rev-vdW-DF2 gives Ba2IrO4 (I4/mmm) a mean density of states in a window of roughly ±0.2 eV centred on EF of 0.550 states/eV per atom.
DFT (LDA) gives Co2PtCu (Pmmm) a MCA energy (positive for easy-axis anisotropy) of 0.246 meV per atom, a MCA energy density (+ easy axis, − easy plane) of 3.399 MJ/m³, an orbital magnetic moment of the most magnetic element of 0.080 μ_B, a ν (Hill average) of 0.307, a speed of sound (longitudinal, polycrystalline) of 5.421 km/s and a transverse acoustic velocity vT in polycrystalline form of 2.861 km/s.
OFR2 gives Tl2Se5 (C2/m) a theoretical minimum direct energy gap of 0.566 eV.
r²SCAN+D3(BJ) gives ordered TiSe1.75Te0.25 (P3m1) a volume of 22.5 Å³/atom.
HSE06+D3 predicts that C16H28CuN2O2 (C2/c) ((100) biaxial strain, ε = -2.25%) has a highest spin moment of any atom of 0.693 μ_B.
DFT (PBEsol) predicts that Ga2AlN2P (Imm2) ((010) biaxial strain, ε = +1%) has a volume of 13.9 Å³/atom.
vdW-DF-cx gives Na2ScBiSe2S2 (P2/m) ((001) biaxial strain, ε = +1.5%) a theoretical minimum direct energy gap of 1.904 eV.
optB86b-vdW gives Fe3Pt4Si (I4/mmm) a magnetic moment of 1.18 μB per atom.
optPBE-vdW gives CrNi2Te4 (C2/m) (remark: doubtful: it includes the strain energy of another functional's geometry) a ΔHf of -0.11 eV per atom.
DFT (r2SCAN) gives Sr2RhNiSi2 (P-4m2) a volume of 24.0 Å³/atom.
DFT (r2SCAN) gives Mg2Lu3In (Cmmm) a mean density of states in a window of roughly ±0.2 eV centred on EF of 0.698 states/eV per atom.
DFT (r2SCAN) predicts that ordered Sn0.2Ge0.4Si0.4 (Imm2) (uniaxially strained by +3% along [100]) has a longest Si–X distance (X = first-shell neighbor) of 2.588 angstrom and an average transverse strain of -0.628 %.